Calculated properties

compound & symmetry & case & theory & remark & result & measured \\
\hline
Pb₂GeSi₅ & Cmm2, #35 & - & DFT (r2SCAN) & - & mean atomic volume 25 A^3/atom & - \\
TaWMo & Fmm2, #42 & ε_biax = +0.8% in the (001) plane & EAM (force field) & - & E(ε) − E(0) 2.744 meV atom⁻¹; mean in-plane normal stress in the tension-positive convention 3.301 GPa & - \\
rock-salt TiN & - & ε_biax = -1% in the (001) plane & DFT-PBE & - & computed VBM–CBM gap 0.0 eV & unstrained TiN (rock-salt (B1), Fm-3m): band gap 0 eV (a metal, no gap) \\
Li4TaBiV2O12 & R3 & +1.6% biaxial strain in the (0001) plane & r2SCANh & - & computed minimum direct energy gap 2.675 eV & - \\
PtTe₂ & - & ultrathin sheet, uniaxially strained by +1.5% along a shortest lattice vector & DFT-PBEsol & doubtful & electron effective mass 0.19 m0 & - \\
PbSiCl₆ & C2, #5 & ε_[100] = -1.2%, uniaxial & PBE+D3(BJ) & - & longest Cl–neighbour distance in the first coordination sphere 2.258 Å; ⟨ε_⊥⟩ 0.398 % & - \\
HfWC2 & R-3m & +1% uniaxial strain along [1-100] & DFT-PBE & - & ⟨ε_⊥⟩ -0.232 % & - \\
cubic LaAlO₃ & - & keeping the YAlO₃ lattice & MACE-MPA-0 (machine-learned potential) & without LO-TO splitting & highest optical phonon frequency at Γ 731 cm-1 & - \\
CdCu3O4 & Cm & - & DFT-PBE & - & average DOS within approximately ±0.4 eV of the Fermi level 0.832 states/eV per atom & - \\
Ga₃PSb₂ & I-4m2, #119 & keeping the Ga₃AsSb₂ lattice & hybrid DFT (HSE06) & - & computed minimum direct energy gap 0.660 eV & - \\
AlB₂N₃ & P3m1, #156 & - & rVV10 & - & mean atomic volume 9 A^3/atom & - \\
Zn₂SSe & P3m1, #156 & - & HSE06@PBE & - & computed VBM–CBM gap 2.8 eV & - \\
SnPbO2 & Cmc21 & - & rev-vdW-DF2 & - & ΔE_f -1.3 eV atom⁻¹ & - \\
ZrSi₅C₆ & R3, #146 & - & DFT-PBE & - & electron effective mass 0.49 m0 & - \\
CaZnSeTe & R3m, #160 & - & DFT-PBEsol & - & computed minimum direct energy gap 1.469 eV & - \\
InGa₇Se₇S & P3m1, #156 & [1-100], [0001] shear strain component = +0.75% & DFT (LDA) & - & electron effective mass 0.11 m0 & - \\